formula; symmetry; system; theory; remark; result
decomposition of adsorbed cyclo[CH2CH2CH2CHCH2CH2CHCH] to adsorbed 1,5-cyclooctadiene and adsorbed H on Ir(100); -; cod: 1,5-cyclooctadiene; harmonic transition-state theory on rev-vdW-DF2; this method missed its lab check on barriers; "200 °C forward rate constant, log10(k/s⁻¹) 9.5; 300 °C forward rate constant, log10(k/s⁻¹) 10.2; 400 °C forward rate constant, log10(k/s⁻¹) 10.7; log10 k_b (s⁻¹ per site, unit coverages) at 300 °C 3.9"
Mn-doped InGaZnO4 (R3m, 11.1% of Zn sites substituted, 1.4×10²¹ cm⁻³); -; Ga and Zn on separate crystal planes, periodically arranged neutral dopants, cell fixed to the undoped r2SCAN one, spin-orbit interaction omitted; TASK on r²SCAN geometries; not checked against measurements; "conduction-band velocity normalised to the undoped value, after correction for supercell folding, at the energy to which one electron per dopant would fill the band 0.99; Bloch character of the unfolded conduction band at the filling level for one electron per dopant atom 99 %; projection of the conduction band onto Mn atoms at the Fermi energy for one electron per dopant atom 0.5 %; wavefunction weight of the undoped conduction band on the replaced atom, at the nominal Fermi level for one electron per impurity atom 0.8 %"
SiO2; P3121, no. 152; (10-10) surface, α-quartz structure, 17.0 Å slab, relaxed in the 1×1 cell, a corrugated cut whose sides interlock by 1.15 Å, with O outermost on both sides, on one of the slab's two faces, for the Si atom 0.83 Å below the outermost atom; DFT-r2SCAN; "the slab may have begun to change phase, so it may depend on the thickness; may depend on the slab's thickness"; "out-of-plane displacement Δz from the bulk site (positive outward) 0.54 Å; in-plane displacement from the bulk position 1.01 Å; Bader charge 3.25 e; minimum Si-O distance 1.605 Å"
the reactant complex of the gas-phase protolysis Ta(CH3O)3F2 + CH3OH → Ta(CH3O)4F + HF; -; singlet; ωB97M-V//ωB97X-D3(BJ); not checked against measurements; enthalpy minus the summed enthalpies of the isolated reactants, all at 298 K -76.6 kJ/mol
amorphous In-Ga-Zn-O (In:Ga:Zn = 10:1:1); -; "O atom (neighbours In at 2.05 Å (which has 5 O), In at 2.09 Å (6 O), In at 2.10 Å (4 O); 2.18 Å from the defect) at an O vacancy (charge +2; the missing O was bonded to 4 In; nearest metals In at 2.2 Å, In at 2.4 Å, In at 2.7 Å, In at 2.8 Å and In at 3.5 Å)"; r²SCAN with a full core hole; "such values missed their lab check; a learned potential made the glass"; "shift in the O K-edge absorption threshold with respect to the same atom without the defect 0.06 eV; shift of the intensity-weighted mean energy of the O K-edge absorption vs. the same atom with the defect absent 0.05 eV"
hydroxylated α-Al2O3(0001), with 15.3 bridging OH per nm²; -; band of the Al-O stretch of OH bonded to two Al and Ru (one mode per cell) at the reacting site after the step Ru(chd)(CO)3 → Ru(chd)(CO)2* + CO (chd = 1,3-cyclohexadiene), 1.4 nm² cell; DFT-PBEsol; "not checked against measurements; the product may have lower forms; less sure, as it couples to atoms that were held"; infrared intensity I_⊥ (per cell, field perpendicular to the surface plane) 4.1 km/mol
amorphous In-Ga-Zn-O (In:Ga:Zn = 1:2:1); -; "O atom (bonded to 2 In, 1 Ga and 1 Zn; 3.87 Å from the defect) at interstitial H (charge -1; as H on metal; nearest metals Ga at 1.6 Å, Zn at 2.1 Å, In at 2.8 Å, Zn at 3.0 Å and Zn at 3.2 Å)"; HSE06 on r²SCAN geometries; "such values missed their lab check; a learned potential made the glass; usually not the lowest form at this charge"; oxygen-17 quadrupolar coupling C_Q 0.84 MHz
one Zn adatom at the triangular-microfaceted B step of the Al(111) surface; -; -; r²SCAN+rVV10; this method missed its lab check on barriers; "migration barrier on the upper terrace, by hopping 0.098 eV; energy barrier for hops parallel to the step, at its lower edge 0.332 eV; E_a for step descent by hopping (initial state at the upper step edge) 0.075 eV; additional step-edge barrier for hopping down, taken as descent saddle energy minus terrace saddle energy 0.112 eV; energy barrier for an adatom at the upper step edge to descend by exchange with a step-edge atom 0.016 eV; E_ES (exchange), descent saddle relative to terrace saddle 0.054 eV"
gaseous Ga(C5H7O3)3 (C5H7O3 has SMILES COC(=O)C=C(C)[O-]); -; from the crystal structure (P-1, Z = 2, primitive cell), Al-analogue packing assumed (hypothetical); rev-vdW-DF2; -; lowest harmonic frequency ω_min 9 1/cm
the reaction SiHI3* → SiHI2* + I* on Si-terminated Mo5Si3(110); -; -; rev-vdW-DF2; "it probably has a faster way to split; DFT didn't follow the whole path"; "breaking Si-I bond distance at the TS 2.77 Å; ν_imag of the transition state (magnitude, slab frozen) 27 1/cm; transition-state net Bader charge of the adsorbate -0.16 e; ZPE correction to the forward barrier -0.01 eV"
homogeneous gas reaction in which WH2F4 and AlH3 swap ligands to yield WH3F3 and AlH2F; -; -; ωB97M-V//ωB97X-D3(BJ); -; "transmission coefficient κ (Eckart tunneling, highest TS, 100 °C) 1; transmission coefficient κ (Eckart tunneling, highest TS, 200 °C) 1; transmission coefficient κ (Eckart tunneling, highest TS, 300 °C) 1; transmission coefficient κ (Eckart tunneling, highest TS, 400 °C) 1"
bare amorphous InGaZnO4; -; reaction SiCl4 → SiCl3* + Cl* (dissociative adsorption), 1.16 nm² cell; r²SCAN+rVV10; one patch of a glass that a learned potential made; "vibrational zero-point contribution to the energy barrier from the adsorbed state -0.01 eV; zero-point energy of the transition state relative to that of the isolated reactants 0.01 eV; zero-point correction to the adsorption energy of the unreacted molecule 0.02 eV; ΔZPE_rxn (separated reactants → product) 0.04 eV"
the gas-phase dissociative ionization e⁻ + Zr(OMe)4(PH3) → Zr(OMe)4⁺ + PH3 + 2 e⁻; -; -; ωB97M-V//ωB97X-D3(BJ); not checked against measurements; E_th (thermochemical, 0 K) 9.07 eV
polar orthorhombic (Pca21) HfO2 with Mg on 3.12% of the cation sites and Nb on 6.25% of the cation sites; -; stress-free, one quasi-random Hf29Nb2MgO64 cell; r²SCAN+rVV10; -; "mean Nb charge state from Bader partitioning, positive for electron loss 2.88 e; mean Hf charge state from Bader partitioning, positive for electron loss 2.73 e; mean Mg charge state from Bader partitioning, positive for electron loss 1.78 e; mean O charge state from Bader partitioning, positive for electron loss -1.36 e"
GaAs; -; Cu_Ga-Te_As complex, charge -1, atom: Te with 1 Cu at 2.56 Å and 3 Ga at 2.64 Å, part of the defect; DFT-r2SCAN; -; ground-state Bader charge of Te -0.43 e
HfF4(100) facet; -; ligand transfer F* + SnCl4 → Cl* + SnFCl3, which hands Cl to a top Hf atom (originally bonded to 6 F), 1.52 nm² slab cell; r²SCAN+rVV10; -; "chlorine-hafnium distance in the transition-state geometry, for the bond that forms 2.40 Å; tin-fluorine distance in the transition-state geometry, for the bond that forms 2.05 Å; interatomic Sn-Cl distance in the activated complex (bond cleaved by the reaction) 3.17 Å; interatomic F-Hf distance in the activated complex (bond cleaved by the reaction) 2.12 Å; lower bound on the barrier's imaginary frequency along the reaction coordinate at the transition state 36 1/cm"
monoclinic HfO2; P21/c, no. 14; F_O-Si_Hf complex, charge 0, spin 1/2, on the O site with 3 Hf at a mean 2.08 Å, about C1 symmetry, nucleus: Hf with 7 O at 2.03 to 2.24 Å, 3.48 Å from the atom with the most spin; PBEsol on HSE06 geometries; the isotropic part lacks core polarization; "A_iso(¹⁷⁷Hf) 10.7 MHz; ¹⁷⁷Hf anisotropic hyperfine parameter b (A∥ = a + 2b) 0.87 MHz"
zinc blende Zn0.67Mg0.33O doped with Si on 4.17% of cation sites, charge-compensated by cation vacancies on 4.17% of cation sites; -; zero stress, one Zn28Mg16Si2O48 special quasirandom structure (SQS); DFT-PBEsol; the same calculation in HSE06 missed its lab check; calculated VBM–CBM gap (counting any defect levels) 1.12 eV
NiSi2; Fm-3m; (100) surface, fluorite-type structure, 16.2 Å slab, relaxed in the 1×1 cell, cut between atomic planes 1.35 Å apart, with Si outermost on one side and Ni on the other, on the side cut with Ni outermost, for the Si atom 1.12 Å below the outermost atom; DFT-r2SCAN; -; "out-of-plane displacement Δz from the bulk site (positive outward) 0.02 Å; in-plane displacement from the bulk position 0.00 Å; Bader charge 0.63 e; minimum Si-Ni distance 2.207 Å"
diffusion of the interstitial F in bulk C54 TiSi2; -; -; RPBE; "the same calculation in r2SCAN missed its lab check; some host atoms leave their sites in the lowest form"; diffusion barrier 0.27 eV
gallium zinc oxide (amorphous, 2 Ga per 1 Zn); -; "O atom (bonded to 2 Ga and 2 Zn; to 1 Ga and 2 Zn without the defect; 3.72 Å from the defect) at interstitial H (charge +1; as a hydroxyl; nearest metals Ga at 2.3 Å, Zn at 2.4 Å, Ga at 2.5 Å, Ga at 2.5 Å and Zn at 2.6 Å)"; LAK on r²SCAN geometries; "such values missed their lab check; a learned potential made the glass"; oxygen-17 quadrupolar coupling C_Q -3.34 MHz
hydroxylated rutile SnO2(110), with 4.7 terminal OH and 4.7 bridging OH per nm²; -; ordered monolayer of the aminosilane C12H29NSi (O-H* + R-SiMe2(NMe2) → O-SiMe2R* + HNMe2, R = octyl), 2.33 × 10¹⁴ molecules/cm², 1 per cell; rev-vdW-DF2; "this kind of calculation missed its lab check; sensitive to the slab's thickness"; molecular layer thickness, taken as the vertical distance from the uncoated surface's top atom to the layer's top atom, H not counted 7.1 Å
4H-SiC; P63mc, no. 186; Al_Si-Al_Si complex, 4H, charge -1, S = 1/2, two hexagonal Si sites, approx. Cs symmetry; PBEsol on HSE06 geometries; -; "sum of Al atomic spin populations 0.05 electrons; sum of C atomic spin populations 0.90 electrons; sum of Si atomic spin populations 0.05 electrons"
C interstitial near the interface of SiO2 on both c-plane faces of 4H-SiC (model no. 3); -; SiO2/4H-SiC interface #2 (C-face, (000-1)), 5.0 Å on the amorphous SiO2 side, neighbours 1 O + 1 Si for q = +2 and 1 O + 2 Si for q = -2; DFT-HSE06; "one site in one model; a metastable level; includes a wider rearrangement of the stack; not converged with the cell's size; this method missed its lab check"; "thermodynamic charge-state transition energy (+2/+1) measured from the valence band top of 4H-SiC 0.38 eV; ε(+2/+1) relative to the conduction band minimum of 4H-SiC, measured downward 2.76 eV; thermodynamic transition level ε(+2/+1) relative to the valence band maximum of amorphous SiO2 2.88 eV; E_c − E(+2/+1), amorphous SiO2 4.60 eV"